DFT results

## TaNi2TeSe2 [P21/m]
r²SCAN+rVV10 results
stiffness coefficient c44: 40.5 GPa
stiffness coefficient c55: 22.7 GPa
stiffness coefficient c66: 16.0 GPa
stiffness coefficient c15: 4.8 GPa
stiffness coefficient c25: 11.0 GPa
stiffness coefficient c35: 32.7 GPa

## PtCrGeO6 [P42nm]
DFT-r2SCAN results
Curie temperature: 103 K
TMF: 132 K
Weiss temperature: 132 K
total magnon bandwidth W_mag: 65 meV
magnon stiffness: 148 meV Å²
micromagnetic exchange stiffness: 1.3 pJ/m

## YWO4 [C2]
r²SCAN+U results
average net Bader charge per Y atom: 2.29 e
average net Bader charge per W atom: 2.80 e
average net Bader charge per O atom: -1.27 e

## PbHfS3 [Pnma]
r²SCAN shifted to the HSE06 gap results
refractive index na at 589 nm: 3.04
real part of the refractive index for E ∥ b at 589 nm: 3.14
refractive index for 589 nm light polarised parallel to the c-axis: 2.97

## cubic Laves phase ytterbium dialuminide
DFT-r2SCAN results
small-sphere absorption in water over the 400–700 nm range: 13 μm²/μm³
small-sphere absorption in water over the 700–1350 nm range: 5.3 μm²/μm³

## Sc8RhZn2 [C2/m]
DFT-r2SCAN results
mean atomic volume: 21.0 Å³ per atom

## LiTlCdTe2 [C2/m]
r²SCAN+rVV10 results
DOS effective mass md* of the conduction band: 0.69 m_e
effective density of states at the conduction band edge at 300 K: 1.4e+19 cm^-3
energy separation to the next conduction band: 0.19 eV
hole mass: 0.96 m_e
valence-band density-of-states effective mass: 1.6 m_e
valence band effective density of states Nv at 300 K: 5.3e+19 cm^-3

## Al5Sb3Po3 [Pmm2]
r²SCAN shifted to the HSE06 gap + spin-orbit coupling results
calculated energy difference ΔE (absorption onset minus band gap): 0.34 eV
direct absorption edge (α = 10 μm⁻¹): 2.14 eV
direct-transition absorption coefficient α(589 nm): 9.0 per μm
ideal solar cell efficiency for a 0.5 μm thick absorber with direct absorption only: 15.3 %

## ordered Ga0.5Al0.5PO4 [C2]
DFT-r2SCAN results
electric field gradient Vzz at Ga: -0.83 ×10²¹ V/m²
Ga quadrupolar asymmetry parameter ηQ: 0.43
absolute value of the nuclear quadrupole coupling constant of gallium: 3.42 MHz
frequency of the uppermost Ga NQR line: 1.76 MHz
electric field gradient Vzz at Al: -0.55 ×10²¹ V/m²
Al quadrupolar asymmetry parameter ηQ: 0.69

## LaAl7 [Fm-3m]
DFT-r2SCAN results
electron occupation of the 5d subshell per lanthanum atom: 3.2
occupied La 5d band centre relative to EF: -2.65 eV
electron occupation of the 4f subshell per lanthanum atom: 0.2
occupied La 4f band centre relative to EF: -1.45 eV
electron occupation of the 3p subshell per aluminum atom: 1.9
occupied Al 3p band centre relative to EF: -3.75 eV

## CdSn2O2IBr [Cm]
r²SCAN+rVV10 results
formation energy per atom: -1.13 eV atom⁻¹

## Nb2V4Mo3 [C2/m]
DFT-r2SCAN results
mean atomic volume: 15.1 Å³ per atom